Compound & Symmetry & System & Theory & Result \\
\hline
tetragonal MgZr$_3$N$_4$ & I4/mmm & - & r²SCAN+D3(BJ)+SOC & mean density of states in a window of roughly ±0.2 eV centred on E$_F$ 0.212 states/eV per atom \\
hexagonal CuInSn & P6$_3$mc & in the unit cell of AuInSn & DFT-PBEsol & mean density of states in a window of roughly ±0.2 eV centred on E$_F$ 0.487 states/eV per atom; directionally averaged bare plasma frequency 6.913 eV; unscreened plasma energy in the basal plane 7.113 eV; c-axis Drude plasma frequency 6.495 eV; orientationally averaged ρλ figure of merit 10.34 10⁻¹⁶ Ω m²; basal-plane ρλ 10.05 10⁻¹⁶ Ω m² \\
monoclinic Pd$_4$AuSn & C2/m & uniaxially strained by +1.5% along [001] & SOGGA & mean density of states in a window of roughly ±0.2 eV centred on E$_F$ 0.423 states/eV per atom; ΔE vs. the undeformed cell 1.390 meV atom⁻¹; stress along the uniaxial loading direction (positive for tension) 1.770 GPa \\
CrMn2Si & Fm-3m & - & PBEsol+SOC & mean density of states in a window of roughly ±0.2 eV centred on E$_F$ 0.891 states/eV per atom \\